Simulation summary

W3ReSe4Te4 (space group P3m1, no. 156); rVV10; magnetic moment per atom 0.06 Bohr magnetons per atom
Ni5PdFeMn (space group Pmm2, no. 25); DFT-PBEsol; magnetic moment per atom 1.22 Bohr magnetons per atom
MnBiO2S (space group P4mm, no. 99), using the BiCoO2S cell parameters; AM05; magnetic moment per atom 0.80 Bohr magnetons per atom
Co5Ir (space group Amm2, no. 38), external pressure of 6 GPa; vdW-DF; magnetic moment per atom 1.33 Bohr magnetons per atom
Co6Ta7C8 (space group P6/m, no. 175); DFT-PBE; magnetic moment per atom 0.00 Bohr magnetons per atom
CoTi2Si (space group F-43m, no. 216), (001) plane strained biaxially by -1%; DFT-PBE; magnetic moment per atom 0.75 Bohr magnetons per atom
PtFeB (space group Cm, no. 8); DFT-PBEsol; magnetic moment per atom 0.77 Bohr magnetons per atom
RuLaCa2O6 (space group R-3, no. 148); DFT-PBEsol; magnetic moment per atom 0.30 Bohr magnetons per atom
rhombohedral dichromium trisulfide; DFT-PBE (remark: not the ground state); magnetic moment per atom 1.20 Bohr magnetons per atom
WTi3O8 (space group C2/m), +2% biaxial strain in the (001) plane; TPSS (remark: doubtful: the result may owe much to the strain of another method's geometry); magnetic moment per atom 0.15 Bohr magnetons per atom
Cu6MnO4 (space group P42/nmc); DFT-r2SCAN; magnetic moment per atom 0.46 Bohr magnetons per atom
Cu3Fe (space group P4/mmm, no. 123); r2SCAN+rVV10; magnetic moment per atom 0.00 Bohr magnetons per atom